crystal, space group, case, functional, remark, result
gas-phase dissociation GeHEt3⁺ → GeHEt2 + C2H5⁺, -, -, ωB97M-V//ωB97X-D3(BJ), not checked against measurements, dissociation energy (T = 0 K) 2.62 eV
amorphous InGaZnO4 (cooled at 3 K/ps), -, "O atom (bonded to 1 In, 1 Ga and 2 Zn at 1.91 to 2.13 Å), defect-free, quenched sample 1", r2SCAN with semicore states, such values missed their lab check; a learned potential made the glass, ¹⁷O quadrupole coupling C_Q (eQV_zz/h) -2.89 MHz
Σ5 (001) twist grain boundary in rock-salt HfN, -, -, RPBE, not checked against measurements; the cut leaves faces that lie above the crystal's plain ones, work of separation (W_sep) 1.03 J/m2
zinc-blende gallium(III) arsenide, No. 216, "Pd-on-Ga substitution, Δμi = 0 for all elements, relative to the elemental phases", r2SCAN with HSE06 band edges, a lower state may be missing; not checked against measurements, defect formation energy at mid-gap 1.77 eV; most stable charge state with the Fermi level at midgap 0.00 e
"initially bare wurtzite ZnO(10-10), after adsorbing 6.0 HF per nm²", -, 1.34 nm² cell, r2SCAN+rVV10, "a rebuilt layer, which a real surface needn't reach", "mean Bader charge of added F bonded to 1 Zn -0.78 e; d(F-Zn), mean for added F bonded to 1 Zn 1.913 Å"
HCOOH adsorbed on bare α-MoO3(010), -, "coverage 0.77 per nm², intact", r2SCAN+rVV10, -, "q_ads (Bader, net) 0.01 e; vacuum level shift upon adsorption -0.33 eV"
hydrogenated amorphous SiCN with 21 atomic percent hydrogen (simulated as Si46N32C26H28), -, "one H2O molecule, at the bottleneck of a single glass model, ring made of 9 Si, 4 C and 5 N, centered 1.42 Å from the nearest atom of the undeformed glass, closest gas–glass pair H–H at 1.71 Å", transition-state theory on r2SCAN+rVV10, "not checked against measurements; the glass is a bond-switching model; for the intact gas, which may also react with the glass; uncertain by an order of magnitude or more; a real film may be far more permeable", decadic logarithm of the gas permeability coefficient in mol·m⁻¹·s⁻¹·Pa⁻¹ for that cell at infinite dilution and 200 °C -30.1; decadic logarithm of the gas permeability coefficient in mol·m⁻¹·s⁻¹·Pa⁻¹ for that cell at infinite dilution and 400 °C -25.7
gas-phase reaction AsCl2 → AsCl + Cl, -, -, ωB97M-V//PBE0-D3(BJ), -, bond dissociation enthalpy at 298 K 309.4 kJ mol⁻¹; Gibbs free energy of reaction at 298 K and 1 bar 276 kJ mol⁻¹; Gibbs free energy of reaction at 500 K and 1 bar 253 kJ mol⁻¹; Gibbs free energy of reaction at 700 K and 1 bar 229 kJ mol⁻¹
bare rutile SnO2(110), -, "reaction Sn(CH3COO)2* + CH3COOH(g) → Sn(CH3COO)3* + H* (on O) at a top Sn atom (originally bonded to 5 O), 1.29 nm² cell", HSE06-D3(BJ)//r2SCAN+rVV10, not checked against measurements; a state may be metastable; sensitive to the slab's thickness, reaction energy of ligand uptake -0.87 eV
one added water molecule (whole or as two hydroxyls) in amorphous In-Ga oxide (In:Ga = 1:1), -, "at a site beside a void where it rests at charge 0 as two hydroxyls, with O bonded to In at 2.16 Å, In at 2.16 Å, Ga at 2.17 Å, and O bonded to Ga at 2.09 Å, In at 2.18 Å", hybrid DFT (HSE06), "a learned potential made the glass; not checked against measurements, and a related check on crystals missed; one site in one model", energy difference ΔE (two hydroxyls minus intact molecule) -0.07 eV
gas-phase dissociation c-C4F7⁺ → c-C4F6⁺ + F, -, parent molecule: heptafluorocyclobutyl radical, ωB97M-V//ωB97X-D3(BJ), not checked against measurements, dissociation energy (T = 0 K) 3.17 eV
the aqueous cleavage of the Si-Si bond of Si(OH)3-SiH3 (a cluster model of silicon) by HF, -, "6 further explicit waters, etchant at 1 mol/L, associative path", LC-ωPBE-D3(BJ)/SMD//B3LYP-D4, this method missed its lab check, "G(reactant complex) − G(separated reactants) at 25 °C 19.8 kJ mol⁻¹; ΔG‡(TS1) vs. separated reactants (Si–F formation, 25 °C) 61.9 kJ mol⁻¹; Gibbs free energy of the intermediate (adduct) relative to the separated reactants at 25 °C 55.0 kJ mol⁻¹; free energy of the second transition state (Si–Si bond breaking with hydrogen transfer) with respect to the isolated reactants at 25 °C 93.1 kJ mol⁻¹; ΔG(separated reactants → product complex) at 25 °C -97.8 kJ mol⁻¹"
clean tungsten (110) surface, -, "HfCl4 adsorbed on a full inhibitor layer of ethanol (bound by EtOH → C2H5O* + ½ H2; 6.7 per nm²), lateral cell area 1.48 nm², under 10 Pa of gas", transition-state theory on r2SCAN+rVV10, not checked against measurements; with estimated vibrations, "log10 θeq of the intact molecule at 250 °C, neglecting reactions -9.4"
gaseous InMe3(OMe2), -, -, PBE0-D3(BJ), -, total dipole moment 3.16 D; HOMO level -6.55 eV; theoretical HOMO-LUMO separation 6.16 eV; E_ZPE 491.4 kJ mol⁻¹; S° at T = 298 K 496 J/(mol K); harmonic vibrational frequency of the most intense IR band 718 cm-1
CHOH* dissociation to HCO* + H* on the CoSi(100) surface exposing both Co and Si, -, -, harmonic transition-state theory on r2SCAN+rVV10//rev-vdW-DF2, the same calculation in rev-vdW-DF2 missed its lab check on barriers; the slab's lower magnetic state isn't used, "log10 kf(200 °C) in s⁻¹ 8.7; log10 kf(300 °C) in s⁻¹ 9.5; log10 kf(400 °C) in s⁻¹ 10.1; log10 of the reverse rate constant in s⁻¹ at 300 °C, per site at unit coverages 5.1"
an interstitial O2 molecule in amorphous In-Ga-Zn oxide (In:Ga:Zn = 5:1:6), -, "charge 0, as a triplet O2 molecule, with O bonded to Zn at 2.33 Å, and O bonded to In at 2.56 Å", DFT (r2SCAN), a learned potential made the glass, length of the O-O bond 1.220 Å; wavenumber of the highest harmonic normal mode of the defect in a frozen host 1448 cm-1; Bader charge averaged over those O atoms -0.11 e
clean copper (111) surface, -, "reaction Ru(tmm)(CO)3 → Ru(tmm)(CO)2* + CO* (Ru(tmm)(CO)3 = tricarbonyl(trimethylenemethane)ruthenium) at a full inhibitor layer of CF3COOH (bound by CF3COOH → C2O2F3* + ½ H2; 6.1 per nm²), 1.48 nm² periodic slab model", r2SCAN+rVV10, "not checked against measurements; a surface atom is drawn up, over an unknown barrier", "reaction energy to the adsorbed products, relative to the separated reactants 1.82 eV"
unsupported 6-cation-layer (001) slab cleaved from ferroelectric o-Hf0.5Zr0.5O2 (Pca21), -, "polar axis c, Hf and Zr in alternate planes, at +3% biaxial strain, bare, faces named by its polarization as cut", HSE06 on r2SCAN+rVV10 geometries, "not checked against measurements; the film left that phase as it relaxed, and what it became depends on the search; the k-mesh can miss a band edge", ionization potential (IP) on the positive-polarization side 8.31 eV; VBM depth below the vacuum level of the negative polar face 8.31 eV; EA of the positively polarized surface 3.31 eV; electron affinity (EA) on the face with negative polarisation charge 3.31 eV; theoretical energy band gap (counting any surface states) 5.00 eV
antipolar orthorhombic (Pbca) Hf0.5Zr0.5O2, -, "clamped to the polar phase's (111) plane at -1% biaxial strain, in its own lowest orientation, one quasi-random Hf16Zr16O64 cell", r2SCAN+rVV10, -, effective number of nearest neighbors of Hf 6.9; average bond length of Hf 2.130 Å; effective number of nearest neighbors of Zr 6.8; average bond length of Zr 2.142 Å; effective number of nearest neighbors of O 3.5; average bond length of O 2.134 Å
[Zr(NO2)(OH)3(H2O)2] species in an aqueous medium, -, "distorted octahedral, singlet, ligand bound by 1 O; ligand, in any protonation state: nitrite", B3LYP-D4/C-PCM with no outer waters, -, length of the O–H bond to the most positive H atom 0.971 Å; zero-point energy (ZPE) 247.0 kJ mol⁻¹; number of atoms directly bonded to the zirconium atom 6
cubic rhodium monosilicide, No. 198, r2SCAN-relaxed structure, LAK, -, G/A (ballistic) across (001) 0.0942 ×10¹⁵ S/m²; G/A (ballistic) across (110) 0.0968 ×10¹⁵ S/m²; G/A (ballistic) across (111) 0.0983 ×10¹⁵ S/m²
the gas-phase dissociative ionization e⁻ + CFCl2I → CFCl2⁺ + I + 2 e⁻, -, -, B2GP-PLYP-D3(BJ)//ωB97X-D3(BJ), this method's mean absolute error is over its lab check's limit, reaction threshold energy from thermochemistry at 0 K 9.99 eV
gas-phase dissociation BMe3(AsH3) → BMe3 + AsH3, -, -, ωB97M-V//ωB97X-D3(BJ), not checked against measurements, bond dissociation energy D_0 0.05 eV
neutral As atom interacting with a neutral La atom in vacuum, -, "spin treatment: unrestricted, state: lowest found", scalar-relativistic ωB97M-V, unlike r2SCAN's, Nα − Nβ at R = 0.7 Å 2; Nα − Nβ at R = 1.5 Å 0.00